DFT results

Compound & Functional & Result \\
\hline
Cd(fluoropyrazine)(pyrazine)TaOF5 & r²SCAN-D4 & binding of CO2 45.5 kJ/mol; binding of C2H2 48.9 kJ/mol \\
+1% strained MOF Mg(pyz)2SiF$_{6}$ & r²SCAN-D4 & binding of CO2 44.4 kJ/mol; binding of C2H2 48.7 kJ/mol \\
Cu on framework Al in siliceous CHA zeolite with 0 Ge & PBE-D4 & binding of CO2 40.4 kJ/mol; density 1.60 g/cm³; largest sphere that passes 3.2 Å \\